Relaxed structures from a DFT study of Ir(cyclo[CCH2CH2CHCHCH2CH2CH])(EtCp) adsorbed on Ir(100)

They can include metastable forms and reference structures, such as a clean host or a free molecule. Learned potentials proposed many of the starting structures, and made any amorphous part.

A slab (C15H20Ir126), relaxed in rev-vdW-DF2 with the first 75 atoms held:
161
Lattice="13.643 0 0 0 13.643 0 0 0 27.5" pbc="T T F"
Ir 0 0 6
Ir 2.729 0 6
Ir 5.457 0 6
Ir 8.186 0 6
Ir 10.914 0 6
Ir 0 2.729 6
Ir 2.729 2.729 6
Ir 5.457 2.729 6
Ir 8.186 2.729 6
Ir 10.914 2.729 6
Ir 0 5.457 6
Ir 2.729 5.457 6
Ir 5.457 5.457 6
Ir 8.186 5.457 6
Ir 10.914 5.457 6
Ir 0 8.186 6
Ir 2.729 8.186 6
Ir 5.457 8.186 6
Ir 8.186 8.186 6
Ir 10.914 8.186 6
Ir 0 10.914 6
Ir 2.729 10.914 6
Ir 5.457 10.914 6
Ir 8.186 10.914 6
Ir 10.914 10.914 6
Ir 1.364 1.364 7.929
Ir 4.093 1.364 7.929
Ir 6.822 1.364 7.929
Ir 9.55 1.364 7.929
Ir 12.279 1.364 7.929
Ir 1.364 4.093 7.929
Ir 4.093 4.093 7.929
Ir 6.822 4.093 7.929
Ir 9.55 4.093 7.929
Ir 12.279 4.093 7.929
Ir 1.364 6.822 7.929
Ir 4.093 6.822 7.929
Ir 6.822 6.822 7.929
Ir 9.55 6.822 7.929
Ir 12.279 6.822 7.929
Ir 1.364 9.55 7.929
Ir 4.093 9.55 7.929
Ir 6.822 9.55 7.929
Ir 9.55 9.55 7.929
Ir 12.279 9.55 7.929
Ir 1.364 12.279 7.929
Ir 4.093 12.279 7.929
Ir 6.822 12.279 7.929
Ir 9.55 12.279 7.929
Ir 12.279 12.279 7.929
Ir 0 0 9.859
Ir 2.729 0 9.859
Ir 5.457 0 9.859
Ir 8.186 0 9.859
Ir 10.914 0 9.859
Ir 0 2.729 9.859
Ir 2.729 2.729 9.859
Ir 5.457 2.729 9.859
Ir 8.186 2.729 9.859
Ir 10.914 2.729 9.859
Ir 0 5.457 9.859
Ir 2.729 5.457 9.859
Ir 5.457 5.457 9.859
Ir 8.186 5.457 9.859
Ir 10.914 5.457 9.859
Ir 0 8.186 9.859
Ir 2.729 8.186 9.859
Ir 5.457 8.186 9.859
Ir 8.186 8.186 9.859
Ir 10.914 8.186 9.859
Ir 0 10.914 9.859
Ir 2.729 10.914 9.859
Ir 5.457 10.914 9.859
Ir 8.186 10.914 9.859
Ir 10.914 10.914 9.859
Ir 1.372 1.365 11.804
Ir 4.093 1.363 11.808
Ir 6.811 1.364 11.794
Ir 9.542 1.353 11.814
Ir 12.285 1.359 11.804
Ir 1.371 4.093 11.801
Ir 4.091 4.09 11.809
Ir 6.812 4.091 11.794
Ir 9.551 4.09 11.791
Ir 12.29 4.098 11.792
Ir 1.367 6.819 11.802
Ir 4.09 6.817 11.804
Ir 6.814 6.817 11.81
Ir 9.546 6.811 11.803
Ir 12.283 6.823 11.814
Ir 1.367 9.549 11.802
Ir 6.813 9.55 11.816
Ir 4.094 9.553 11.81
Ir 9.544 9.574 11.831
Ir 12.283 9.552 11.822
Ir 1.364 12.28 11.812
Ir 4.096 12.273 11.812
Ir 6.835 12.267 11.827
Ir 9.565 12.27 11.873
Ir 12.263 12.275 11.853
Ir 0.028 0.008 13.626
Ir 2.737 -0.001 13.627
Ir 5.458 0.001 13.621
Ir 8.144 0.013 13.643
Ir 0.011 2.738 13.622
Ir 2.73 2.728 13.627
Ir 5.458 2.727 13.629
Ir 8.17 2.733 13.613
Ir 10.927 2.759 13.595
Ir 8.173 5.43 13.611
Ir 10.918 5.432 13.614
Ir 0.009 5.456 13.624
Ir 2.73 5.457 13.627
Ir 5.454 5.454 13.627
Ir 0.022 8.182 13.629
Ir 2.728 8.184 13.626
Ir 5.437 8.179 13.627
Ir 8.188 8.161 13.638
Ir 10.905 8.161 13.648
Ir 0.013 10.905 13.633
Ir 2.727 10.912 13.63
Ir 5.447 10.908 13.636
Ir 10.992 0.115 13.767
Ir 8.161 10.87 13.83
Ir 10.912 10.858 13.792
C 8.805 8.435 15.633
Ir 9.535 12.457 15.575
C 10.321 8.389 15.672
C 10.986 0.335 15.814
H 10.899 5.493 15.83
C 10.762 9.831 15.76
C 8.394 9.868 15.822
H 8.591 2.266 15.862
H 10.892 2.49 15.925
H 12.213 12.217 16.117
H 8.27 7.686 16.234
H 11.749 9.965 16.22
H 7.43 10.029 16.318
H 7.313 0.312 16.42
C 9.604 10.555 16.393
C 10.555 1.608 16.521
H 12.08 7.557 16.586
C 11.448 12.855 16.571
C 8.365 0.322 16.726
C 9.031 1.678 16.703
C 10.986 7.49 16.713
H 9.472 5.899 16.82
C 10.562 6.031 16.752
H 11.089 1.688 17.483
H 9.643 10.539 17.498
H 8.768 2.24 17.619
H 11.033 5.508 17.598
C 8.813 12.922 17.58
H 10.759 7.947 17.699
H 8.063 12.171 17.847
C 11.339 12.767 18.079
H 11.581 11.729 18.36
C 9.932 13.127 18.605
H 12.113 13.393 18.561
H 9.906 0.531 18.945
H 9.712 12.519 19.495

A slab (C15H20Ir126), relaxed in rev-vdW-DF2 with the first 75 atoms held:
161
Lattice="13.643 0 0 0 13.643 0 0 0 27.5" pbc="T T F"
Ir 0 0 6
Ir 2.729 0 6
Ir 5.457 0 6
Ir 8.186 0 6
Ir 10.914 0 6
Ir 0 2.729 6
Ir 2.729 2.729 6
Ir 5.457 2.729 6
Ir 8.186 2.729 6
Ir 10.914 2.729 6
Ir 0 5.457 6
Ir 2.729 5.457 6
Ir 5.457 5.457 6
Ir 8.186 5.457 6
Ir 10.914 5.457 6
Ir 0 8.186 6
Ir 2.729 8.186 6
Ir 5.457 8.186 6
Ir 8.186 8.186 6
Ir 10.914 8.186 6
Ir 0 10.914 6
Ir 2.729 10.914 6
Ir 5.457 10.914 6
Ir 8.186 10.914 6
Ir 10.914 10.914 6
Ir 1.364 1.364 7.929
Ir 4.093 1.364 7.929
Ir 6.822 1.364 7.929
Ir 9.55 1.364 7.929
Ir 12.279 1.364 7.929
Ir 1.364 4.093 7.929
Ir 4.093 4.093 7.929
Ir 6.822 4.093 7.929
Ir 9.55 4.093 7.929
Ir 12.279 4.093 7.929
Ir 1.364 6.822 7.929
Ir 4.093 6.822 7.929
Ir 6.822 6.822 7.929
Ir 9.55 6.822 7.929
Ir 12.279 6.822 7.929
Ir 1.364 9.55 7.929
Ir 4.093 9.55 7.929
Ir 6.822 9.55 7.929
Ir 9.55 9.55 7.929
Ir 12.279 9.55 7.929
Ir 1.364 12.279 7.929
Ir 4.093 12.279 7.929
Ir 6.822 12.279 7.929
Ir 9.55 12.279 7.929
Ir 12.279 12.279 7.929
Ir 0 0 9.859
Ir 2.729 0 9.859
Ir 5.457 0 9.859
Ir 8.186 0 9.859
Ir 10.914 0 9.859
Ir 0 2.729 9.859
Ir 2.729 2.729 9.859
Ir 5.457 2.729 9.859
Ir 8.186 2.729 9.859
Ir 10.914 2.729 9.859
Ir 0 5.457 9.859
Ir 2.729 5.457 9.859
Ir 5.457 5.457 9.859
Ir 8.186 5.457 9.859
Ir 10.914 5.457 9.859
Ir 0 8.186 9.859
Ir 2.729 8.186 9.859
Ir 5.457 8.186 9.859
Ir 8.186 8.186 9.859
Ir 10.914 8.186 9.859
Ir 0 10.914 9.859
Ir 2.729 10.914 9.859
Ir 5.457 10.914 9.859
Ir 8.186 10.914 9.859
Ir 10.914 10.914 9.859
Ir 1.359 1.37 11.805
Ir 4.1 1.377 11.816
Ir 6.831 1.364 11.795
Ir 9.55 1.365 11.808
Ir 12.272 1.363 11.805
Ir 6.808 4.105 11.826
Ir 9.548 4.098 11.811
Ir 12.279 4.091 11.812
Ir 1.358 6.817 11.819
Ir 4.101 6.794 11.827
Ir 6.832 6.822 11.814
Ir 9.55 6.819 11.809
Ir 12.276 6.822 11.801
Ir 1.361 9.549 11.816
Ir 4.097 9.563 11.801
Ir 6.828 9.557 11.812
Ir 9.553 9.555 11.804
Ir 12.278 9.554 11.803
Ir 1.353 12.275 11.793
Ir 4.092 12.284 11.791
Ir 6.831 12.281 11.796
Ir 9.552 12.282 11.81
Ir 12.272 12.278 11.802
Ir 1.38 4.097 11.854
Ir 4.077 4.101 11.874
Ir 8.185 0.002 13.629
Ir 10.912 0.001 13.627
Ir 5.499 2.717 13.644
Ir 8.185 2.728 13.621
Ir 10.906 2.729 13.627
Ir 13.615 2.721 13.626
Ir 8.196 5.464 13.636
Ir 10.916 5.46 13.629
Ir 13.63 5.468 13.633
Ir 2.742 8.208 13.635
Ir 5.456 8.209 13.629
Ir 8.207 8.192 13.626
Ir 10.916 8.187 13.626
Ir 13.621 8.188 13.626
Ir 2.73 10.936 13.611
Ir 5.461 10.942 13.616
Ir 8.188 10.918 13.628
Ir 10.915 10.915 13.628
Ir 13.64 10.915 13.627
Ir 2.717 13.61 13.6
Ir 5.473 13.64 13.613
Ir 13.631 13.634 13.622
Ir 2.652 2.614 13.77
Ir 2.728 5.516 13.795
Ir 5.483 5.504 13.829
Ir 4.108 3.927 15.571
C 4.847 7.944 15.624
C 3.333 7.998 15.654
C 2.664 2.401 15.819
C 5.25 6.512 15.824
C 2.879 6.568 15.774
H 2.764 0.246 15.937
H 5.064 0.475 15.861
H 1.433 4.16 16.127
H 1.889 6.439 16.23
H 5.379 8.704 16.214
H 6.212 6.346 16.321
H 3.064 10.03 16.298
H 6.342 2.432 16.407
C 4.036 5.83 16.392
H 1.601 9.041 16.404
C 3.102 1.131 16.527
C 2.203 3.525 16.577
C 2.69 9.026 16.576
C 4.627 1.064 16.701
C 5.291 2.421 16.719
H 2.574 1.052 17.492
H 4.001 5.836 17.497
H 4.895 0.505 17.619
C 4.846 3.465 17.572
H 5.596 4.219 17.832
C 2.322 3.617 18.084
C 2.98 8.751 18.059
H 4.061 8.732 18.265
H 2.078 4.655 18.363
H 2.556 7.785 18.375
H 1.552 2.991 18.572
C 3.733 3.264 18.603
H 2.53 9.533 18.686
H 3.763 2.218 18.949
H 3.957 3.877 19.489

A slab (C15H20Ir126), relaxed in rev-vdW-DF2 with the first 75 atoms held:
161
Lattice="13.643 0 0 0 13.643 0 0 0 27.5" pbc="T T F"
Ir 0 0 6
Ir 2.729 0 6
Ir 5.457 0 6
Ir 8.186 0 6
Ir 10.914 0 6
Ir 0 2.729 6
Ir 2.729 2.729 6
Ir 5.457 2.729 6
Ir 8.186 2.729 6
Ir 10.914 2.729 6
Ir 0 5.457 6
Ir 2.729 5.457 6
Ir 5.457 5.457 6
Ir 8.186 5.457 6
Ir 10.914 5.457 6
Ir 0 8.186 6
Ir 2.729 8.186 6
Ir 5.457 8.186 6
Ir 8.186 8.186 6
Ir 10.914 8.186 6
Ir 0 10.914 6
Ir 2.729 10.914 6
Ir 5.457 10.914 6
Ir 8.186 10.914 6
Ir 10.914 10.914 6
Ir 1.364 1.364 7.929
Ir 4.093 1.364 7.929
Ir 6.822 1.364 7.929
Ir 9.55 1.364 7.929
Ir 12.279 1.364 7.929
Ir 1.364 4.093 7.929
Ir 4.093 4.093 7.929
Ir 6.822 4.093 7.929
Ir 9.55 4.093 7.929
Ir 12.279 4.093 7.929
Ir 1.364 6.822 7.929
Ir 4.093 6.822 7.929
Ir 6.822 6.822 7.929
Ir 9.55 6.822 7.929
Ir 12.279 6.822 7.929
Ir 1.364 9.55 7.929
Ir 4.093 9.55 7.929
Ir 6.822 9.55 7.929
Ir 9.55 9.55 7.929
Ir 12.279 9.55 7.929
Ir 1.364 12.279 7.929
Ir 4.093 12.279 7.929
Ir 6.822 12.279 7.929
Ir 9.55 12.279 7.929
Ir 12.279 12.279 7.929
Ir 0 0 9.859
Ir 2.729 0 9.859
Ir 5.457 0 9.859
Ir 8.186 0 9.859
Ir 10.914 0 9.859
Ir 0 2.729 9.859
Ir 2.729 2.729 9.859
Ir 5.457 2.729 9.859
Ir 8.186 2.729 9.859
Ir 10.914 2.729 9.859
Ir 0 5.457 9.859
Ir 2.729 5.457 9.859
Ir 5.457 5.457 9.859
Ir 8.186 5.457 9.859
Ir 10.914 5.457 9.859
Ir 0 8.186 9.859
Ir 2.729 8.186 9.859
Ir 5.457 8.186 9.859
Ir 8.186 8.186 9.859
Ir 10.914 8.186 9.859
Ir 0 10.914 9.859
Ir 2.729 10.914 9.859
Ir 5.457 10.914 9.859
Ir 8.186 10.914 9.859
Ir 10.914 10.914 9.859
Ir 4.112 1.349 11.845
Ir 1.365 1.363 11.813
Ir 6.813 1.372 11.837
Ir 9.553 1.369 11.798
Ir 12.274 1.375 11.832
Ir 1.359 4.09 11.803
Ir 4.094 4.088 11.804
Ir 6.822 4.097 11.82
Ir 9.559 4.106 11.81
Ir 12.277 4.086 11.824
Ir 1.36 6.819 11.801
Ir 4.088 6.816 11.799
Ir 6.815 6.823 11.798
Ir 9.551 6.827 11.791
Ir 12.283 6.824 11.799
Ir 1.356 9.542 11.811
Ir 4.098 9.545 11.818
Ir 9.539 9.546 11.795
Ir 12.276 9.545 11.799
Ir 6.807 9.558 11.82
Ir 1.346 12.275 11.804
Ir 4.112 12.27 11.816
Ir 9.539 12.268 11.806
Ir 12.269 12.286 11.816
Ir 6.81 12.287 11.85
Ir 13.637 -0.001 13.63
Ir 0.019 2.726 13.637
Ir 2.724 2.744 13.631
Ir 5.442 2.751 13.644
Ir 0.001 5.458 13.628
Ir 2.726 5.454 13.626
Ir 5.453 5.458 13.629
Ir 8.183 5.497 13.61
Ir 10.922 5.486 13.614
Ir 2.72 8.162 13.622
Ir 5.449 8.154 13.622
Ir 8.187 8.188 13.617
Ir 10.913 8.182 13.626
Ir 13.638 8.184 13.628
Ir 2.713 10.913 13.63
Ir 10.905 10.885 13.607
Ir 13.618 10.909 13.622
Ir 2.714 13.619 13.649
Ir 8.249 0.128 13.685
Ir 10.907 2.738 13.698
Ir 8.217 2.775 13.663
Ir 8.198 10.846 13.677
Ir 10.891 13.623 13.661
Ir 5.405 0.005 13.823
Ir 5.397 10.848 13.822
Ir 7.117 12.294 15.429
C 3.092 11.449 15.636
C 3.08 12.952 15.639
C 8.814 3.006 15.719
C 10.228 13.323 15.694
C 8.765 13.564 15.675
C 10.311 2.884 15.765
H 8.545 4.075 15.83
H 10.439 12.237 15.784
C 4.497 13.398 15.816
H 10.725 3.9 15.917
C 4.506 10.989 15.878
H 6.592 8.94 16.137
H 4.084 8.914 16.237
H 2.312 10.949 16.23
H 2.307 13.441 16.25
H 4.642 0.712 16.331
H 6.872 2.391 16.331
C 5.272 12.201 16.319
H 12.157 0.207 16.375
C 11.12 0.448 16.66
C 7.912 2.224 16.657
C 4.644 9.732 16.725
C 8.161 0.713 16.828
C 10.991 1.987 16.802
H 12.014 2.376 16.926
C 6.062 9.27 17.045
H 7.168 0.276 17.098
H 5.541 12.207 17.399
H 6.664 10.071 17.507
H 10.988 0.004 17.668
H 8.79 0.518 17.712
H 7.988 2.678 17.666
H 6.041 8.424 17.748
H 4.111 9.945 17.675
H 10.478 2.207 17.759

A slab (C15H20Ir126), relaxed in rev-vdW-DF2 with the first 75 atoms held:
161
Lattice="13.643 0 0 0 13.643 0 0 0 27.5" pbc="T T F"
Ir 0 0 6
Ir 2.729 0 6
Ir 5.457 0 6
Ir 8.186 0 6
Ir 10.914 0 6
Ir 0 2.729 6
Ir 2.729 2.729 6
Ir 5.457 2.729 6
Ir 8.186 2.729 6
Ir 10.914 2.729 6
Ir 0 5.457 6
Ir 2.729 5.457 6
Ir 5.457 5.457 6
Ir 8.186 5.457 6
Ir 10.914 5.457 6
Ir 0 8.186 6
Ir 2.729 8.186 6
Ir 5.457 8.186 6
Ir 8.186 8.186 6
Ir 10.914 8.186 6
Ir 0 10.914 6
Ir 2.729 10.914 6
Ir 5.457 10.914 6
Ir 8.186 10.914 6
Ir 10.914 10.914 6
Ir 1.364 1.364 7.929
Ir 4.093 1.364 7.929
Ir 6.822 1.364 7.929
Ir 9.55 1.364 7.929
Ir 12.279 1.364 7.929
Ir 1.364 4.093 7.929
Ir 4.093 4.093 7.929
Ir 6.822 4.093 7.929
Ir 9.55 4.093 7.929
Ir 12.279 4.093 7.929
Ir 1.364 6.822 7.929
Ir 4.093 6.822 7.929
Ir 6.822 6.822 7.929
Ir 9.55 6.822 7.929
Ir 12.279 6.822 7.929
Ir 1.364 9.55 7.929
Ir 4.093 9.55 7.929
Ir 6.822 9.55 7.929
Ir 9.55 9.55 7.929
Ir 12.279 9.55 7.929
Ir 1.364 12.279 7.929
Ir 4.093 12.279 7.929
Ir 6.822 12.279 7.929
Ir 9.55 12.279 7.929
Ir 12.279 12.279 7.929
Ir 0 0 9.859
Ir 2.729 0 9.859
Ir 5.457 0 9.859
Ir 8.186 0 9.859
Ir 10.914 0 9.859
Ir 0 2.729 9.859
Ir 2.729 2.729 9.859
Ir 5.457 2.729 9.859
Ir 8.186 2.729 9.859
Ir 10.914 2.729 9.859
Ir 0 5.457 9.859
Ir 2.729 5.457 9.859
Ir 5.457 5.457 9.859
Ir 8.186 5.457 9.859
Ir 10.914 5.457 9.859
Ir 0 8.186 9.859
Ir 2.729 8.186 9.859
Ir 5.457 8.186 9.859
Ir 8.186 8.186 9.859
Ir 10.914 8.186 9.859
Ir 0 10.914 9.859
Ir 2.729 10.914 9.859
Ir 5.457 10.914 9.859
Ir 8.186 10.914 9.859
Ir 10.914 10.914 9.859
Ir 1.364 1.365 11.806
Ir 4.087 1.365 11.805
Ir 6.819 1.37 11.803
Ir 9.552 1.368 11.805
Ir 12.275 1.369 11.803
Ir 1.363 4.097 11.805
Ir 4.089 4.085 11.803
Ir 6.824 4.09 11.803
Ir 9.551 4.088 11.803
Ir 12.276 4.095 11.803
Ir 1.38 6.828 11.838
Ir 4.085 6.825 11.826
Ir 6.824 6.823 11.808
Ir 9.553 6.813 11.802
Ir 12.275 6.821 11.819
Ir 1.387 9.55 11.823
Ir 4.067 9.539 11.838
Ir 6.806 9.558 11.812
Ir 9.547 9.551 11.794
Ir 12.262 9.551 11.799
Ir 1.377 12.279 11.833
Ir 4.09 12.264 11.829
Ir 6.814 12.291 11.806
Ir 9.54 12.286 11.802
Ir 12.274 12.288 11.808
Ir 2.729 0.023 13.629
Ir 5.459 0.014 13.625
Ir 8.184 0.015 13.627
Ir 10.911 0.002 13.627
Ir 13.635 0.023 13.624
Ir 2.727 2.731 13.629
Ir 5.454 2.726 13.626
Ir 8.185 2.726 13.626
Ir 10.915 2.731 13.627
Ir 13.641 2.732 13.627
Ir 2.728 5.44 13.636
Ir 5.454 5.43 13.613
Ir 8.199 5.436 13.621
Ir 13.639 5.438 13.629
Ir 10.914 5.457 13.629
Ir 10.881 8.19 13.62
Ir 13.618 8.202 13.637
Ir 8.205 10.95 13.611
Ir 10.901 10.92 13.617
Ir 13.63 10.916 13.619
Ir 5.515 8.112 13.707
Ir 8.185 8.2 13.681
Ir 5.412 10.957 13.655
Ir 2.7 8.173 13.821
Ir 2.712 10.934 13.846
H 6.957 10.529 15.202
C 6.952 8.354 15.335
C 0.255 8.903 15.617
C 0.304 10.403 15.626
Ir 4.403 9.526 15.652
C 1.659 8.421 15.755
H 7.545 6.359 15.919
C 6.63 9.673 15.895
C 1.738 10.825 15.852
H 5.246 6.067 16.055
H 3.832 12.886 16.134
H 1.764 7.44 16.231
H 13.119 8.42 16.223
H 13.184 10.925 16.221
H 1.327 12.902 16.216
C 2.43 9.581 16.35
C 7.027 7.235 16.357
C 1.884 12.08 16.703
C 5.641 6.766 16.825
C 3.298 12.543 17.036
H 3.588 7.385 17.119
C 4.593 7.816 17.07
H 7.653 7.571 17.201
C 7.012 10.11 17.298
H 6.872 11.201 17.344
H 2.411 9.532 17.456
H 8.088 9.922 17.466
H 3.897 11.733 17.487
H 5.75 6.159 17.746
H 1.346 11.865 17.651
C 4.793 9.025 17.785
H 3.271 13.381 17.75
H 3.943 9.399 18.359
C 6.135 9.438 18.359
H 6.634 8.55 18.783
H 5.972 10.132 19.196
